DFT results

1. SiOCH, modeled as methylated amorphous SiO2 with 2.8 Si-CH3 and 1.4 OH per nm², reaction O-H* + Ni(dmap)2 → O-Ni(dmap)* + Hdmap (Ni(dmap)2 = bis(1-dimethylamino-2-propoxo)nickel), surface cell area 1.45 nm², p = 10 Pa: transition-state theory on ωB97M-V//r²SCAN+rVV10 (remark: r2SCAN+rVV10 missed its lab check on sticking probabilities; a lower path may exist; a spin crossing wasn't calculated; one patch of a glass that a learned potential made; the slab may have a lower form) log10(net TOF / s⁻¹) at 150 °C, without competing reactions 4.1, log10(net TOF / s⁻¹) at 250 °C, without competing reactions 4.1, log10(net TOF / s⁻¹) at 350 °C, without competing reactions 4.1, log10(net TOF / s⁻¹) at 450 °C, without competing reactions 4.1
2. bare W(110), reaction MoO2(acac)2 → C10H13MoO6* + H* (by C-H scission; MoO2(acac)2 = bis(acetylacetonato)dioxomolybdenum) at a full inhibitor layer of acetic acid (bound by AcOH → C2H3O2* + ½ H2; 7.4 per nm²), 1.48 nm² cell, gas at 10 Pa: transition-state theory on rev-vdW-DF2//r²SCAN+rVV10 (remark: not checked against measurements; from a constrained structure, not a true saddle; the final products' energy is unknown; the inhibitors move aside, over an unknown barrier; with estimated vibrations) log10(net TOF / s⁻¹) at 150 °C, without competing reactions -43.6, log10(net TOF / s⁻¹) at 250 °C, without competing reactions -36.5, log10(net TOF / s⁻¹) at 350 °C, without competing reactions -31.5
3. bare Ru(0001), reaction [C9H15N2]* + Ru(EtCp)2 → EtCp* + [C9H15N2]Ru(EtCp)* (Ru(EtCp)2 = bis(ethylcyclopentadienyl)ruthenium) at a full inhibitor layer of 1,3-diisopropylimidazol-2-ylidene (bound by IiPr → C9H15N2* + ½ H2; 1.9 per nm²), 1.57 nm² cell, gas at 10 Pa: transition-state theory on rev-vdW-DF2//r²SCAN+rVV10 (remark: not checked against measurements; from a constrained structure, not a true saddle; the final products' energy is unknown; with estimated vibrations) log10(net TOF / s⁻¹) at 150 °C, without competing reactions -67.4, log10(net TOF / s⁻¹) at 250 °C, without competing reactions -54.8, log10(net TOF / s⁻¹) at 350 °C, without competing reactions -46.3
4. pristine Mo(110), reaction [C3H4F3S]* + MoCl5 → Cl* + [C3H4F3S]MoCl4 at a full inhibitor layer of CF3C2H4SH (bound by CF3C2H4SH → C3H4SF3* + ½ H2; 5.9 per nm²), surface cell area 1.54 nm², p = 10 Pa: transition-state theory on r²SCAN+rVV10 (remark: not checked against measurements; a structure isn't fully relaxed; from a constrained structure, not a true saddle; the final products' energy is unknown; the top may be a constrained point on the way into the layer; with estimated vibrations) log10(net TOF / s⁻¹) at 250 °C, without competing reactions -40.4, log10(net TOF / s⁻¹) at 400 °C, without competing reactions -31.6, log10(net TOF / s⁻¹) at 550 °C, without competing reactions -25.9
5. amorphous Si3N4 with F and NH surface densities of 4.3 and 4.3 nm⁻², respectively, reaction N-H* + Ru(PhEt)(Et-chd) → N-Ru(Et-chd)(PhEt·H)* (Ru(PhEt)(Et-chd) = (1-ethyl-1,4-cyclohexadiene)(ethylbenzene)ruthenium), surface cell area 1.16 nm², p = 10 Pa: transition-state theory on ωB97M-V//r²SCAN+rVV10 (remark: r2SCAN+rVV10 missed its lab check on sticking probabilities; a higher saddle may lie on the way; a lower path may exist; crowded by its periodic images; its edge-sharing tetrahedra may be unusually reactive; one patch of a glass that a learned potential made; the product can fall back, so it assumes a further step that takes 1 s; the slab has a lower form; with estimated vibrations) log10(net TOF / s⁻¹) at 150 °C, without competing reactions -20.9, log10(net TOF / s⁻¹) at 250 °C, without competing reactions -17.1, log10(net TOF / s⁻¹) at 350 °C, without competing reactions -15.6, log10(net TOF / s⁻¹) at 450 °C, without competing reactions -15.6
6. pristine Cu(111), reaction Ru(tmm)(CO)3 → Ru(tmm)(CO)2* + CO* (Ru(tmm)(CO)3 = tricarbonyl(trimethylenemethane)ruthenium) at a full inhibitor layer of isopropanol (bound by iPrOH → C3H7O* + ½ H2; 3.4 per nm²), less one molecule per cell,, surface cell area 1.48 nm², p = 10 Pa: transition-state theory on r²SCAN+rVV10 (remark: not checked against measurements; from a constrained structure, not a true saddle; the inhibitors move aside, over an unknown barrier; the product can fall back, so it assumes a further step that takes 1 s; the top may be a constrained point on the way into the layer; with estimated vibrations) log10(net TOF / s⁻¹) at 150 °C, without competing reactions -3.0, log10(net TOF / s⁻¹) at 250 °C, without competing reactions -4.6, log10(net TOF / s⁻¹) at 350 °C, without competing reactions -6.0
7. bare TiN(100), reaction Mo(cht)(CO)3 → C10H7MoO3* + H* (by C-H scission, on the surface's metal atoms; Mo(cht)(CO)3 = tricarbonyl(cycloheptatriene)molybdenum) at a full inhibitor layer of pyridine (bound by pyridine → C5H4N* + ½ H2; 4.5 per nm²), 1.78 nm² cell, gas at 10 Pa: transition-state theory on rev-vdW-DF2//r²SCAN+rVV10 (remark: not checked against measurements; a higher saddle may lie on the way; its electronic state is in doubt; other bonds change too; with estimated vibrations) log10(net TOF / s⁻¹) at 150 °C, without competing reactions -35.7, log10(net TOF / s⁻¹) at 250 °C, without competing reactions -29.5, log10(net TOF / s⁻¹) at 350 °C, without competing reactions -25.3
8. amorphous HfO2 with 6.7 OH/nm², reaction Hf(NO3)4 → Hf(NO3)3* + NO3* at a full inhibitor layer of acetic acid (bound by AcOH + OH* → C2H3O2* + H2O; 6.7 per nm²), less one molecule per cell,, surface cell area 1.19 nm², p = 10 Pa: transition-state theory on r²SCAN+rVV10 (remark: not checked against measurements; an unconfirmed saddle; one patch of a glass that a learned potential made; the product can fall back, so it assumes a further step that takes 1 s; with estimated vibrations) log10(net TOF / s⁻¹) at 150 °C, without competing reactions -11.4, log10(net TOF / s⁻¹) at 250 °C, without competing reactions -10.7, log10(net TOF / s⁻¹) at 350 °C, without competing reactions -11.5
9. native oxide of molybdenum, modeled as amorphous MoO3 with 4.1 OH per nm², reaction C6H11O* + H2 → C6H12O + H* at a full inhibitor layer of 3-hexyne (bound by hexyne + H* → C6H11*; 2.7 per nm²), surface cell area 1.46 nm², p = 10 Pa: transition-state theory on rev-vdW-DF2//r²SCAN+rVV10 (remark: r2SCAN+rVV10 missed its lab check on layers' densities and losses; one patch of a glass that a learned potential made; the loss may only thin the layer; with estimated vibrations) log10(net TOF / s⁻¹) at 150 °C, without competing reactions -22.5, log10(net TOF / s⁻¹) at 250 °C, without competing reactions -17.6, log10(net TOF / s⁻¹) at 350 °C, without competing reactions -14.2, log10(net TOF / s⁻¹) at 450 °C, without competing reactions -11.7